Calculated properties

According to hybrid DFT (HSE06), Li₂SiO₃ (lithium metasilicate) (No. 36) has a lattice thermal conductivity κa at 300 K (Boltzmann transport, HSE06 hybrid functional) of 9.68 W m⁻¹ K⁻¹, a lattice contribution to the thermal conductivity along b at 300 K (Boltzmann transport, HSE06 hybrid functional) of 10.92 W m⁻¹ K⁻¹, a c-axis κl at T = 300 K obtained by solving the BTE at the HSE06 level of 14.15 W m⁻¹ K⁻¹, a phonon mean free path at 50% cumulative lattice thermal conductivity at 300 K (BTE, HSE06) of 40.1 nm, an average lattice thermal conductivity without isotope scattering at 300 K from the Boltzmann transport equation using HSE06 of 11.73 W m⁻¹ K⁻¹ and a four-phonon scattering rate normalized to the total rate for heat-carrying phonons at 300 K (BTE at the HSE06 level) of 7.3 %.
At the hybrid DFT (HSE06) level, HgMg₄Se₅ (No. 160) shows a lattice thermal conductivity κa at 300 K (Boltzmann transport, HSE06 hybrid functional) of 6.48 W m⁻¹ K⁻¹, a lattice contribution to the thermal conductivity along b at 300 K (Boltzmann transport, HSE06 hybrid functional) of 6.48 W m⁻¹ K⁻¹, a c-axis κl at T = 300 K obtained by solving the BTE at the HSE06 level of 1.66 W m⁻¹ K⁻¹, a phonon mean free path at 50% cumulative lattice thermal conductivity at 300 K (BTE, HSE06) of 31.4 nm, an average lattice thermal conductivity without isotope scattering at 300 K from the Boltzmann transport equation using HSE06 of 5.12 W m⁻¹ K⁻¹ and a four-phonon scattering rate normalized to the total rate for heat-carrying phonons at 300 K (BTE at the HSE06 level) of 22.0 %.
According to hybrid DFT (HSE06), Zn2SiO4-III (Pnma) has a lattice thermal conductivity κa at 300 K (Boltzmann transport, HSE06 hybrid functional) of 11.09 W m⁻¹ K⁻¹, a lattice contribution to the thermal conductivity along b at 300 K (Boltzmann transport, HSE06 hybrid functional) of 15.36 W m⁻¹ K⁻¹, a c-axis κl at T = 300 K obtained by solving the BTE at the HSE06 level of 14.53 W m⁻¹ K⁻¹, a phonon mean free path at 50% cumulative lattice thermal conductivity at 300 K (BTE, HSE06) of 150.8 nm, an average lattice thermal conductivity without isotope scattering at 300 K from the Boltzmann transport equation using HSE06 of 14.11 W m⁻¹ K⁻¹ and a four-phonon scattering rate normalized to the total rate for heat-carrying phonons at 300 K (BTE at the HSE06 level) of 9.3 %.
At the hybrid DFT (HSE06) level, PaDyO₄ (No. 123) shows a lattice thermal conductivity κa at 300 K (Boltzmann transport, HSE06 hybrid functional) of 11.04 W m⁻¹ K⁻¹, a lattice contribution to the thermal conductivity along b at 300 K (Boltzmann transport, HSE06 hybrid functional) of 11.04 W m⁻¹ K⁻¹, a c-axis κl at T = 300 K obtained by solving the BTE at the HSE06 level of 8.84 W m⁻¹ K⁻¹, a phonon mean free path at 50% cumulative lattice thermal conductivity at 300 K (BTE, HSE06) of 11.0 nm, an average lattice thermal conductivity without isotope scattering at 300 K from the Boltzmann transport equation using HSE06 of 10.32 W m⁻¹ K⁻¹ and a four-phonon scattering rate normalized to the total rate for heat-carrying phonons at 300 K (BTE at the HSE06 level) of 4.1 %.